Relaxed structures from a DFT study of La on Al's site next to Zn on Al's site in Al2O3 (R-3c)

They can include metastable forms and reference structures, such as a clean host or a free molecule. Learned potentials proposed many of the starting structures, and made any amorphous part.

A periodic cell (Al74LaO114Zn, net moment 1 μB), relaxed in HSE06:
190
Lattice="4.7529 10.9763 -4.3267 7.1293 -9.6043 -4.3267 -11.8822 -1.372 -4.3267" pbc="T T T"
O -0.748 -1.497 -11.898
O 1.532 0.078 -11.918
O -0.921 1.391 -11.888
Al -0.051 -0.01 -11.055
Al -0.01 -2.723 -10.601
Al 2.329 1.299 -10.579
Al -2.391 1.379 -10.566
O 3.164 2.86 -9.857
O -1.674 -5.333 -9.794
O 0.94 -4.067 -9.772
O -1.672 -2.833 -9.766
O 5.477 1.271 -9.82
O -3.866 -4.112 -9.746
O 3.109 -2.864 -9.725
O -4.034 -1.258 -9.742
O 0.713 -1.261 -9.727
O 5.476 -1.282 -9.727
O -1.463 0.006 -9.731
O 3.284 -0.034 -9.683
O -4.032 1.259 -9.73
O 0.715 1.261 -9.729
O -1.662 2.855 -9.726
O -3.842 4.112 -9.746
O 0.851 4.113 -9.728
O -1.677 5.378 -9.725
Al 0.017 -5.382 -8.971
Al -4.784 -5.483 -8.888
Al -2.39 -1.364 -8.897
Al 2.359 -1.398 -8.876
Al 7.128 -1.375 -8.885
Al -4.758 2.745 -8.892
Al -0.023 2.736 -8.885
Al 4.759 2.706 -8.858
Al -2.394 6.86 -8.883
Al -2.46 -4.104 -8.474
Al -4.742 -8.214 -8.413
Al 2.401 -4.134 -8.417
Al -4.762 0.011 -8.4
Al 0.002 -0.004 -8.41
Al 4.731 -0.025 -8.403
Al 9.501 -0.002 -8.412
Al -2.384 4.109 -8.409
Al 2.347 4.155 -8.363
Al -4.771 8.233 -8.408
La -0.032 -8.11 -7.835
O 1.495 -5.537 -7.659
O -0.759 -4.059 -7.744
O -1.111 -9.952 -7.556
O -3.069 -8.313 -7.575
O -5.502 -6.744 -7.568
O -1.012 -6.172 -7.57
O -3.4 -5.426 -7.563
O -5.525 -4.206 -7.558
O 4.04 -4.227 -7.566
O -3.121 -2.627 -7.586
O 1.656 -2.639 -7.571
O 6.394 -2.627 -7.569
O -5.67 -1.378 -7.584
O -0.918 -1.376 -7.57
O 3.83 -1.382 -7.552
O 8.573 -1.371 -7.576
O -3.1 -0.113 -7.577
O 1.646 -0.114 -7.564
O 6.391 -0.103 -7.588
O -5.483 1.496 -7.571
O -0.722 1.484 -7.574
O 4.024 1.48 -7.588
O 8.79 1.476 -7.552
O -3.294 2.741 -7.579
O 1.468 2.744 -7.592
O 6.209 2.722 -7.561
O -5.469 4.022 -7.604
O -0.733 4 -7.565
O 4.03 4 -7.599
O 8.781 4.003 -7.554
O -7.856 5.601 -7.593
O -3.104 5.58 -7.568
O -5.681 6.861 -7.583
O -0.93 6.859 -7.559
O -3.121 8.058 -7.556
O 1.617 5.607 -7.515
Al 9.504 -2.742 -6.765
Al -7.145 -6.865 -6.724
Al -2.526 -6.751 -6.654
Al 2.495 -6.794 -6.716
Al -4.762 -2.733 -6.729
Al 0.037 -2.699 -6.68
Al 4.754 -2.742 -6.721
Al -2.371 1.373 -6.731
Al 2.374 1.372 -6.725
Al 7.135 1.363 -6.719
Al -4.754 5.492 -6.744
Al -0.018 5.486 -6.712
Al 4.758 5.488 -6.733
Al -2.371 9.496 -6.7
Al -7.131 1.379 -6.65
Al 4.798 -5.474 -6.251
Al -2.364 -1.376 -6.259
Al 7.116 -1.366 -6.252
Al -9.515 2.748 -6.268
Al -4.75 2.755 -6.262
Al 2.485 -9.61 -6.246
Al -4.82 -5.451 -6.24
Al -7.123 -1.357 -6.245
Al 2.392 -1.36 -6.237
Al 0.002 2.747 -6.245
Al 4.761 2.74 -6.233
Al -2.387 6.821 -6.245
Al 2.364 6.841 -6.235
Al 7.13 6.866 -6.245
Zn 0.006 -5.464 -5.927
O 1.003 -7.036 -5.461
O -8.661 1.345 -5.463
O -6.414 2.738 -5.489
O 3.19 -8.136 -5.361
O 5.692 -6.85 -5.4
O 3.124 -5.593 -5.413
O 7.854 -5.585 -5.403
O -8.781 -4.011 -5.401
O -4.062 -3.991 -5.393
O 5.475 -3.993 -5.403
O 0.798 -3.856 -5.377
O -1.448 -2.75 -5.413
O -6.223 -2.737 -5.394
O 3.311 -2.732 -5.397
O -8.795 -1.507 -5.425
O -4.008 -1.501 -5.42
O 5.477 -1.473 -5.41
O 0.742 -1.436 -5.408
O -6.337 0.088 -5.446
O -1.627 0.109 -5.424
O 3.114 0.124 -5.409
O -3.797 1.373 -5.432
O 0.932 1.384 -5.415
O 5.672 1.371 -5.407
O -1.631 2.629 -5.409
O 3.108 2.636 -5.423
O -4 4.231 -5.428
O 0.727 4.226 -5.411
O 5.481 4.227 -5.421
O -1.452 5.48 -5.401
O 3.3 5.478 -5.416
O 5.48 6.74 -5.425
O 0.718 6.752 -5.392
O 3.107 8.326 -5.414
O 0.937 9.587 -5.399
O -1.831 -5.594 -5.309
Al 2.406 -4.105 -4.552
Al -9.546 -0.038 -4.612
Al -4.698 -0.016 -4.609
Al 0.014 0.019 -4.568
Al 4.756 0.009 -4.554
Al -2.36 4.104 -4.568
Al 2.376 4.112 -4.569
Al 4.756 8.222 -4.579
Al 4.801 -8.238 -4.547
Al -2.416 -4.079 -4.538
Al 2.403 -6.906 -4.087
Al -4.773 -2.741 -4.083
Al 0.025 -2.735 -4.063
Al 4.74 -2.723 -4.081
Al -2.358 1.352 -4.084
Al 2.391 1.38 -4.076
Al 0.004 5.495 -4.083
Al 4.751 5.475 -4.086
O 1.638 -5.397 -3.289
O -0.92 -4.119 -3.25
O -3.183 -0.088 -3.268
O 1.633 2.862 -3.268
O 3.822 4.111 -3.256
O 1.644 5.382 -3.262
O 3.829 -4.117 -3.245
O -3.113 -2.866 -3.238
O 1.666 -2.853 -3.22
O -0.695 -1.27 -3.24
O 4.022 -1.251 -3.244
O -5.482 -1.246 -3.247
O 1.465 0.009 -3.243
O -5.053 1.255 -3.228
O -0.714 1.257 -3.247
O 4.033 1.267 -3.239
O -3.02 2.876 -3.24
O -0.895 4.132 -3.237
Al -2.328 -1.412 -2.402
Al 2.383 -1.368 -2.397
Al 0.006 2.744 -2.408
Al 0.005 -0.007 -1.927
O 0.916 -1.382 -1.09
O -1.625 -0.128 -1.064
O 0.708 1.486 -1.087

A periodic cell (Al74LaO114Zn, charge -1), relaxed in HSE06:
190
Lattice="4.7529 10.9763 -4.3267 7.1293 -9.6043 -4.3267 -11.8822 -1.372 -4.3267" pbc="T T T"
O -0.751 -1.502 -11.903
O 1.515 0.058 -11.919
O -0.928 1.387 -11.889
Al -0.06 -0.021 -11.054
Al -0.015 -2.74 -10.581
Al 2.32 1.29 -10.577
Al -2.395 1.382 -10.568
O -1.676 -5.32 -9.789
O 0.941 -4.087 -9.765
O -1.686 -2.812 -9.79
O 5.478 1.27 -9.823
O 3.151 2.835 -9.837
O -3.855 -4.099 -9.737
O 3.11 -2.866 -9.728
O -4.038 -1.252 -9.742
O 0.709 -1.266 -9.722
O 5.478 -1.286 -9.729
O -1.469 0.012 -9.735
O 3.283 -0.042 -9.678
O -4.036 1.264 -9.733
O 0.708 1.253 -9.725
O -1.662 2.856 -9.727
O -3.84 4.113 -9.746
O 0.858 4.102 -9.738
O -1.671 5.377 -9.727
Al -4.759 -5.467 -8.886
Al -0.027 -5.379 -8.878
Al -2.387 -1.363 -8.897
Al 2.359 -1.402 -8.873
Al 7.129 -1.377 -8.884
Al -4.761 2.747 -8.888
Al -0.02 2.738 -8.888
Al 4.758 2.72 -8.869
Al -2.392 6.855 -8.886
Al -4.746 -8.216 -8.41
Al -2.378 -4.093 -8.422
Al 2.389 -4.137 -8.42
Al -4.765 0.013 -8.4
Al -0.001 0.004 -8.407
Al 4.73 -0.021 -8.401
Al 9.5 -0.006 -8.413
Al -2.385 4.108 -8.411
Al 2.351 4.147 -8.389
Al -4.774 8.227 -8.407
La -0.004 -8.18 -7.835
O 1.508 -5.544 -7.652
O -0.716 -4.017 -7.71
O -1.134 -9.993 -7.552
O -3.091 -8.349 -7.573
O -5.5 -6.744 -7.568
O -1.049 -6.352 -7.631
O -3.394 -5.419 -7.559
O -5.524 -4.206 -7.557
O 4.04 -4.225 -7.567
O -3.116 -2.615 -7.581
O 1.677 -2.628 -7.571
O 6.395 -2.627 -7.57
O -5.67 -1.384 -7.591
O 3.837 -1.377 -7.551
O 8.567 -1.371 -7.582
O -0.928 -1.333 -7.566
O -3.11 -0.102 -7.577
O 1.648 -0.108 -7.566
O 6.39 -0.102 -7.59
O -5.486 1.497 -7.572
O -0.725 1.494 -7.573
O 4.026 1.481 -7.586
O 8.787 1.474 -7.554
O -3.296 2.743 -7.58
O 1.467 2.745 -7.591
O 6.208 2.724 -7.563
O -5.47 4.02 -7.607
O -0.733 4.004 -7.567
O 4.028 3.998 -7.597
O 8.779 4.005 -7.553
O -7.86 5.599 -7.592
O -3.105 5.575 -7.567
O -5.683 6.855 -7.58
O -0.929 6.857 -7.561
O -3.12 8.046 -7.557
O 1.619 5.599 -7.523
Al -7.142 -6.862 -6.726
Al -2.499 -6.769 -6.691
Al 2.491 -6.792 -6.709
Al -4.755 -2.735 -6.734
Al 0.016 -2.72 -6.741
Al 4.754 -2.741 -6.721
Al 9.499 -2.735 -6.739
Al -2.375 1.378 -6.731
Al 2.375 1.372 -6.726
Al 7.132 1.364 -6.72
Al -4.762 5.486 -6.737
Al -0.013 5.485 -6.714
Al 4.755 5.488 -6.739
Al -2.374 9.484 -6.697
Al -7.131 1.383 -6.638
Al -7.123 -1.362 -6.252
Al -2.357 -1.371 -6.26
Al -4.766 2.758 -6.251
Al 7.125 6.862 -6.25
Al 2.494 -9.609 -6.247
Al -4.803 -5.458 -6.244
Al 4.802 -5.472 -6.248
Al 2.383 -1.368 -6.239
Al 7.122 -1.367 -6.246
Al 0.003 2.748 -6.247
Al 4.758 2.743 -6.238
Al -9.502 2.753 -6.249
Al -2.388 6.814 -6.247
Al 2.367 6.837 -6.244
Zn -0.037 -5.433 -6.077
O 0.998 -7.014 -5.46
O -6.322 0.074 -5.464
O -8.668 1.322 -5.477
O -6.418 2.736 -5.481
O 3.191 -8.137 -5.353
O 5.694 -6.851 -5.398
O 3.132 -5.592 -5.408
O 7.859 -5.587 -5.397
O -8.781 -4.017 -5.402
O -4.061 -3.991 -5.393
O 5.486 -3.992 -5.402
O 0.798 -3.863 -5.379
O -6.223 -2.74 -5.395
O -1.455 -2.737 -5.403
O 3.314 -2.734 -5.397
O -8.797 -1.514 -5.428
O -4.005 -1.501 -5.421
O 5.479 -1.473 -5.412
O 0.736 -1.436 -5.417
O -1.629 0.118 -5.422
O 3.112 0.121 -5.41
O -3.794 1.377 -5.433
O 0.931 1.385 -5.416
O 5.669 1.373 -5.409
O -1.629 2.634 -5.407
O 3.108 2.635 -5.421
O -3.996 4.229 -5.427
O 0.728 4.227 -5.41
O 5.479 4.227 -5.421
O -1.45 5.479 -5.401
O 3.298 5.476 -5.416
O 5.477 6.739 -5.424
O 0.72 6.75 -5.395
O 3.106 8.323 -5.416
O 0.937 9.585 -5.401
O -1.829 -5.601 -5.323
Al 2.393 -4.107 -4.56
Al -9.554 -0.043 -4.61
Al -4.686 -0.017 -4.612
Al 0.014 0.014 -4.572
Al 4.755 0.007 -4.558
Al -2.361 4.106 -4.563
Al 2.376 4.112 -4.56
Al 4.752 8.219 -4.571
Al 4.8 -8.239 -4.545
Al -2.406 -4.087 -4.55
Al 2.395 -6.9 -4.091
Al -4.769 -2.743 -4.087
Al 0.025 -2.739 -4.095
Al 4.742 -2.729 -4.082
Al -2.357 1.355 -4.081
Al 2.392 1.38 -4.076
Al 0.009 5.495 -4.08
Al 4.747 5.476 -4.082
O 1.642 -5.396 -3.279
O -0.922 -4.119 -3.251
O -3.17 -0.1 -3.272
O 1.632 2.862 -3.271
O 3.821 4.111 -3.254
O 1.644 5.384 -3.256
O 3.83 -4.118 -3.246
O -3.115 -2.872 -3.238
O 1.665 -2.853 -3.223
O -0.69 -1.274 -3.243
O 4.022 -1.255 -3.245
O -5.484 -1.244 -3.249
O 1.466 0.008 -3.245
O -5.008 1.258 -3.225
O -0.712 1.257 -3.247
O 4.036 1.263 -3.244
O -3.012 2.879 -3.234
O -0.89 4.134 -3.234
Al -2.321 -1.421 -2.407
Al 2.38 -1.373 -2.399
Al 0.011 2.743 -2.405
Al 0.004 -0.012 -1.931
O 0.914 -1.388 -1.092
O -1.626 -0.131 -1.066
O 0.702 1.479 -1.091

A periodic cell (Al74LaO114Zn, net moment 1 μB), relaxed in DD-r2SCAN (32.2% exact exchange):
190
Lattice="4.7188 10.8976 -4.2966 7.0782 -9.5354 -4.2966 -11.797 -1.3622 -4.2966" pbc="T T T"
O -0.743 -1.488 -11.814
O 1.518 0.074 -11.836
O -0.912 1.381 -11.805
Al -0.05 -0.012 -10.978
Al -0.009 -2.705 -10.528
Al 2.311 1.29 -10.506
Al -2.372 1.369 -10.494
O 5.439 1.263 -9.753
O 3.144 2.841 -9.786
O -1.663 -5.294 -9.728
O -3.841 -4.083 -9.681
O 0.93 -4.041 -9.701
O -1.658 -2.814 -9.696
O 3.087 -2.844 -9.657
O -4.003 -1.251 -9.674
O 0.709 -1.254 -9.658
O 5.438 -1.273 -9.66
O -1.452 0.005 -9.663
O -4.001 1.25 -9.663
O 0.711 1.252 -9.661
O -1.648 2.834 -9.659
O -3.813 4.082 -9.679
O 0.85 4.083 -9.664
O -1.663 5.34 -9.658
O 3.26 -0.034 -9.615
Al 0.016 -5.355 -8.911
Al -4.752 -5.445 -8.826
Al -2.371 -1.355 -8.835
Al 2.343 -1.388 -8.814
Al 7.078 -1.365 -8.825
Al -4.722 2.724 -8.83
Al -0.019 2.718 -8.824
Al 4.727 2.687 -8.793
Al -2.376 6.809 -8.821
Al -4.705 -8.156 -8.354
Al -2.453 -4.077 -8.423
Al 2.383 -4.104 -8.358
Al 0.003 -0.003 -8.352
Al 9.434 -0.003 -8.355
Al -2.365 4.079 -8.352
Al -4.726 0.01 -8.343
Al 4.699 -0.024 -8.346
Al 2.332 4.125 -8.311
Al -4.736 8.173 -8.35
La -0.032 -8.054 -7.766
O -0.751 -4.004 -7.701
O 1.485 -5.496 -7.603
O -5.428 3.993 -7.551
O -1.107 -9.889 -7.503
O -3.042 -8.251 -7.523
O -5.462 -6.697 -7.516
O -1 -6.108 -7.516
O -3.377 -5.384 -7.513
O -5.486 -4.176 -7.506
O 4.011 -4.195 -7.515
O -3.098 -2.61 -7.534
O 1.645 -2.619 -7.517
O 6.349 -2.608 -7.519
O -5.627 -1.369 -7.533
O -0.908 -1.367 -7.517
O 3.805 -1.371 -7.5
O 8.514 -1.361 -7.524
O -3.076 -0.112 -7.525
O 1.636 -0.112 -7.511
O 6.346 -0.101 -7.537
O -5.442 1.483 -7.519
O -0.715 1.473 -7.521
O 3.997 1.468 -7.535
O 8.728 1.464 -7.5
O -3.268 2.721 -7.527
O 1.46 2.725 -7.54
O 6.168 2.703 -7.508
O -0.726 3.973 -7.514
O 4.003 3.972 -7.546
O 8.719 3.975 -7.501
O -3.081 5.538 -7.515
O -7.799 5.559 -7.54
O 1.607 5.565 -7.464
O -5.639 6.81 -7.53
O -0.921 6.81 -7.507
O -3.098 7.998 -7.503
Al -7.092 -6.816 -6.677
Al 2.482 -6.746 -6.669
Al -4.728 -2.714 -6.682
Al 4.721 -2.723 -6.675
Al 9.437 -2.723 -6.72
Al -2.351 1.363 -6.684
Al 2.358 1.363 -6.678
Al 7.086 1.353 -6.672
Al -0.017 5.446 -6.666
Al 4.725 5.447 -6.685
Al -4.719 5.451 -6.696
Al -2.354 9.425 -6.654
Al -2.497 -6.692 -6.615
Al 0.047 -2.663 -6.62
Al -7.078 1.368 -6.602
Al 2.471 -9.541 -6.205
Al -4.783 -5.413 -6.198
Al 4.765 -5.435 -6.209
Al -2.347 -1.366 -6.216
Al 7.065 -1.356 -6.211
Al -7.071 -1.348 -6.203
Al 2.382 -1.347 -6.195
Al -9.445 2.727 -6.226
Al -4.713 2.733 -6.22
Al 0.004 2.728 -6.204
Al 4.728 2.72 -6.19
Al -2.369 6.771 -6.202
Al 2.349 6.791 -6.193
Al 7.08 6.815 -6.203
Zn 0.009 -5.428 -5.891
O -6.364 2.716 -5.454
O 0.999 -6.986 -5.421
O 5.653 -6.801 -5.362
O 3.103 -5.552 -5.375
O 7.799 -5.544 -5.365
O -8.717 -3.985 -5.363
O -4.031 -3.963 -5.356
O 5.436 -3.965 -5.367
O -6.178 -2.718 -5.356
O -1.436 -2.729 -5.375
O 3.287 -2.712 -5.36
O -8.73 -1.497 -5.388
O -3.977 -1.49 -5.383
O 5.439 -1.462 -5.374
O 0.742 -1.422 -5.367
O -6.288 0.084 -5.411
O -1.611 0.107 -5.387
O 3.095 0.124 -5.371
O -8.6 1.334 -5.427
O -3.766 1.363 -5.396
O 0.927 1.375 -5.378
O 5.633 1.361 -5.37
O -1.617 2.611 -5.372
O 3.088 2.618 -5.385
O -3.971 4.199 -5.39
O 0.724 4.196 -5.374
O 5.444 4.196 -5.384
O -1.441 5.441 -5.365
O 3.277 5.438 -5.379
O 0.715 6.704 -5.356
O 5.442 6.692 -5.388
O 3.086 8.265 -5.376
O 0.931 9.518 -5.362
O 3.171 -8.079 -5.323
O -1.814 -5.549 -5.27
O 0.792 -3.83 -5.342
Al -9.475 -0.039 -4.58
Al -4.662 -0.015 -4.577
Al 4.769 -8.179 -4.514
Al 2.39 -4.075 -4.521
Al -2.398 -4.05 -4.505
Al 0.015 0.021 -4.533
Al 4.724 0.009 -4.522
Al -2.342 4.075 -4.536
Al 2.36 4.082 -4.537
Al 4.723 8.162 -4.547
Al 2.388 -6.856 -4.06
Al -4.737 -2.721 -4.056
Al 4.706 -2.704 -4.054
Al -2.34 1.343 -4.057
Al 4.719 5.434 -4.059
Al 0.005 5.455 -4.056
Al 0.026 -2.717 -4.031
Al 2.376 1.371 -4.049
O 1.627 -5.359 -3.267
O -0.911 -4.09 -3.227
O 3.803 -4.088 -3.223
O -3.089 -2.845 -3.216
O 1.656 -2.833 -3.198
O -0.688 -1.262 -3.217
O -5.443 -1.236 -3.225
O 3.994 -1.243 -3.222
O -3.155 -0.089 -3.247
O 1.457 0.01 -3.22
O -5.006 1.249 -3.207
O -0.707 1.248 -3.224
O 4.006 1.257 -3.218
O 1.622 2.841 -3.246
O -2.994 2.855 -3.217
O -0.886 4.103 -3.214
O 3.797 4.081 -3.234
O 1.633 5.344 -3.241
Al -2.309 -1.402 -2.385
Al 2.367 -1.359 -2.379
Al 0.007 2.724 -2.39
Al 0.006 -0.007 -1.913
O 0.909 -1.374 -1.083
O -1.611 -0.127 -1.056
O 0.704 1.474 -1.079

A periodic cell (Al74LaO114Zn, charge -1), relaxed in DD-r2SCAN (32.2% exact exchange):
190
Lattice="4.7188 10.8976 -4.2966 7.0782 -9.5354 -4.2966 -11.797 -1.3622 -4.2966" pbc="T T T"
O -0.745 -1.49 -11.82
O 1.503 0.056 -11.837
O -0.919 1.378 -11.807
Al -0.059 -0.021 -10.977
Al -0.013 -2.72 -10.509
Al 2.303 1.279 -10.505
Al -2.376 1.373 -10.496
O 5.44 1.263 -9.755
O 3.131 2.815 -9.769
O -1.663 -5.281 -9.723
O -3.827 -4.068 -9.67
O 0.935 -4.057 -9.697
O -1.671 -2.79 -9.722
O 3.09 -2.845 -9.661
O 0.705 -1.257 -9.655
O 5.44 -1.277 -9.662
O -4.006 -1.243 -9.675
O -1.458 0.013 -9.668
O 0.705 1.245 -9.658
O -4.005 1.256 -9.667
O -1.648 2.835 -9.66
O -3.812 4.084 -9.679
O 0.853 4.073 -9.672
O -1.657 5.339 -9.66
O 3.26 -0.042 -9.612
Al -4.724 -5.427 -8.825
Al -0.027 -5.34 -8.819
Al -2.368 -1.352 -8.835
Al 2.343 -1.392 -8.811
Al 7.08 -1.367 -8.822
Al -4.725 2.728 -8.826
Al -0.018 2.719 -8.826
Al 4.726 2.702 -8.805
Al -2.374 6.806 -8.824
Al -4.71 -8.157 -8.353
Al -2.359 -4.063 -8.365
Al 2.372 -4.107 -8.363
Al 9.433 -0.006 -8.356
Al -2.366 4.079 -8.354
Al -4.738 8.168 -8.35
Al -4.729 0.013 -8.344
Al 0.001 0.004 -8.35
Al 4.698 -0.02 -8.345
Al 2.336 4.117 -8.334
La -0.002 -8.121 -7.77
O -0.709 -3.987 -7.655
O -1.044 -6.302 -7.58
O 1.497 -5.504 -7.597
O -5.429 3.993 -7.555
O -1.127 -9.927 -7.501
O -3.066 -8.288 -7.521
O -5.459 -6.696 -7.517
O -3.369 -5.379 -7.507
O -5.483 -4.174 -7.506
O 4.012 -4.194 -7.516
O -3.092 -2.596 -7.529
O 1.666 -2.609 -7.519
O 6.35 -2.608 -7.519
O -5.627 -1.373 -7.539
O 3.813 -1.367 -7.499
O 8.508 -1.361 -7.53
O -0.919 -1.322 -7.514
O -3.087 -0.1 -7.525
O 1.637 -0.106 -7.514
O 6.346 -0.099 -7.538
O -5.445 1.486 -7.521
O -0.718 1.483 -7.522
O 3.999 1.471 -7.534
O 8.725 1.463 -7.502
O -3.27 2.724 -7.528
O 1.459 2.726 -7.539
O 6.166 2.706 -7.512
O -0.726 3.976 -7.516
O 4 3.971 -7.545
O 8.717 3.978 -7.502
O -3.082 5.534 -7.515
O -7.803 5.559 -7.539
O 1.61 5.559 -7.472
O -5.64 6.806 -7.528
O -0.919 6.808 -7.509
O -3.096 7.987 -7.505
Al -7.089 -6.812 -6.68
Al 2.478 -6.743 -6.662
Al -4.72 -2.715 -6.687
Al 0.018 -2.698 -6.693
Al 4.722 -2.721 -6.675
Al 9.432 -2.714 -6.692
Al -2.356 1.369 -6.685
Al 2.36 1.363 -6.68
Al 7.083 1.355 -6.674
Al -4.727 5.447 -6.69
Al -0.011 5.446 -6.668
Al 4.722 5.449 -6.693
Al -2.357 9.414 -6.651
Al -2.481 -6.718 -6.646
Al -7.078 1.374 -6.592
Al 2.48 -9.54 -6.206
Al -4.768 -5.418 -6.203
Al 4.77 -5.432 -6.206
Al -7.07 -1.352 -6.21
Al -2.338 -1.36 -6.218
Al 2.369 -1.357 -6.198
Al 7.073 -1.357 -6.205
Al -9.432 2.734 -6.207
Al -4.73 2.738 -6.209
Al 0.006 2.729 -6.206
Al 4.725 2.724 -6.196
Al -2.369 6.765 -6.205
Al 2.351 6.788 -6.202
Al 7.076 6.813 -6.209
Zn -0.036 -5.39 -6.043
O 0.991 -6.962 -5.424
O 5.654 -6.801 -5.361
O 3.112 -5.551 -5.371
O 7.805 -5.546 -5.36
O -8.716 -3.99 -5.365
O -4.029 -3.963 -5.356
O 5.449 -3.963 -5.366
O -6.178 -2.72 -5.358
O -1.443 -2.717 -5.366
O 3.292 -2.714 -5.361
O -8.732 -1.504 -5.392
O -3.974 -1.49 -5.384
O 5.442 -1.461 -5.375
O 0.734 -1.424 -5.38
O -6.273 0.073 -5.428
O -1.614 0.117 -5.385
O 3.092 0.12 -5.374
O -8.606 1.312 -5.441
O -3.764 1.368 -5.396
O 0.926 1.375 -5.379
O 5.63 1.363 -5.373
O -1.615 2.617 -5.371
O 3.087 2.618 -5.384
O -6.37 2.72 -5.445
O -3.966 4.198 -5.389
O 0.725 4.197 -5.373
O 5.442 4.196 -5.385
O -1.438 5.44 -5.364
O 3.275 5.437 -5.38
O 0.717 6.703 -5.359
O 5.44 6.692 -5.387
O 3.085 8.263 -5.379
O 0.931 9.516 -5.364
O 3.171 -8.079 -5.316
O -1.812 -5.559 -5.288
O 0.795 -3.836 -5.343
Al -9.484 -0.044 -4.578
Al -4.648 -0.016 -4.581
Al 4.768 -8.179 -4.513
Al -2.386 -4.057 -4.519
Al 2.377 -4.077 -4.529
Al 0.016 0.014 -4.54
Al 4.722 0.007 -4.526
Al -2.342 4.078 -4.531
Al 2.361 4.083 -4.529
Al 4.72 8.16 -4.539
Al 2.379 -6.849 -4.065
Al -4.733 -2.723 -4.06
Al 0.027 -2.719 -4.068
Al 4.709 -2.709 -4.056
Al -2.338 1.346 -4.055
Al 4.715 5.437 -4.056
Al 0.011 5.456 -4.054
Al 2.376 1.371 -4.05
O 1.631 -5.357 -3.257
O -3.142 -0.101 -3.251
O -0.913 -4.089 -3.23
O 3.805 -4.088 -3.224
O -3.091 -2.851 -3.216
O 1.654 -2.832 -3.202
O -0.682 -1.265 -3.221
O -5.444 -1.234 -3.228
O 3.995 -1.247 -3.224
O 1.458 0.008 -3.223
O -0.705 1.249 -3.226
O -4.964 1.251 -3.204
O 4.008 1.254 -3.222
O 1.622 2.841 -3.249
O -2.987 2.86 -3.212
O -0.881 4.105 -3.212
O 3.796 4.082 -3.233
O 1.634 5.347 -3.235
Al -2.301 -1.412 -2.39
Al 2.365 -1.363 -2.382
Al 0.013 2.724 -2.388
Al 0.006 -0.011 -1.919
O 0.908 -1.379 -1.086
O -1.612 -0.129 -1.059
O 0.699 1.468 -1.084
